First-principles data

According to PET-OMAD-S (machine-learned potential), ordered Cd0.5Hg0.5S0.5Se0.5 (space group No. 160) (+2.4% axial strain along [0001] at fixed cross-section) (remark: without LO-TO splitting) has a maximum zone-center phonon frequency (no LO-TO splitting) of 243 cm⁻¹. Experimentally, TlBiS2 (R-3m) has a band gap of 0.4 eV. At the PBE0@PBE level, thallium bismuth disulfide (space group No. 166) shows a calculated band gap of 1.1 eV. At the DFT-PBE level, ordered In0.5Ga0.5P0.5As0.5 (space group No. 25) shows an atomic volume of 25 Å³ per atom. According to DFT-PBE, PdPtTi6 (space group No. 123) has a ρ of 7.554 g/cm³, a mean nearest-neighbor separation of 2.751 Å, an a of 4.455 Å, a c lattice constant of 6.521 Å and an average of the 14 shortest interatomic distances from the Ti site of 2.943 Å. At the vdW-DF-C09 level, ordered Mg0.4Cd0.2Zn0.4O (space group No. 44) (remark: doubtful) shows a hole effective mass m_h* harmonically averaged over directions of 0.793 m_e. According to DFT-PBEsol, buetschliite (C2CaK2O6) (under biaxial strain of -2% in the (10-10) plane) has a calculated smallest direct gap of 4.427 eV. At the DFT-PBEsol level, L21 GeNi2Zn shows an atomic volume of 12 Å³ per atom. At the DFT-PBEsol level, PtSn4 (space group No. 68) (under biaxial strain of -0.75% in the (001) plane) shows an average DOS within approximately ±0.2 eV of the Fermi level of 0.332 states/eV per atom, a total energy per atom referenced to zero strain of 1.012 meV/atom and a mean in-plane stress σ_∥ (positive = tensile) of -0.880 GPa. According to DFT-r2SCAN, Ag2CoO7P2 (space group No. 15) has a magnetic moment of 0.0 μ_B/atom. According to PET-OMAD-S (machine-learned potential), Si (space group Ia-3) (-1% biaxial strain in the (001) plane) has a frequency of the lowest Γ-point optical mode (negative values denote imaginary frequencies) of 43.19 cm⁻¹. At the GLLB-SC level, a nanosheet of ordered Sn0.5Ge0.5Se0.5Te0.5 shows a calculated band gap of 1.1 eV. At the DFT-PBE level, anosovite-type tritantalum pentanitride (under biaxial strain of +1.6% in the (001) plane) (remark: doubtful) shows a hole effective mass m_h* harmonically averaged over directions of 0.484 m_e and a total energy per atom referenced to zero strain of 9.718 meV/atom. According to GFN1-xTB (tight binding), ordered Sn0.25Ge0.625Si0.125 (space group No. 156) (under uniaxial strain of +1.5% in the [0001] direction) has an atomic volume of 26 Å³ per atom. According to DFT-r2SCAN, calcium pernitride (space group No. 139) has an atomic volume of 13 Å³ per atom. At the DFT (LDA) level, N5Nb3Zr2 (space group No. 166) (pressurized to 1.5 GPa) (remark: doubtful) shows an average DOS within approximately ±0.2 eV of the Fermi level of 0.457 states/eV per atom. At the DFT-PBE level, OSTa (space group No. 31) shows an average DOS within approximately ±0.2 eV of the Fermi level of 0.512 states/eV per atom.